Computed values

1. BaPd2Cd4 (space group P42/mnm): PBEsol, Reuss's bound at 300 K Reuss-averaged bulk modulus at 300 K (PBEsol) 67.6 GPa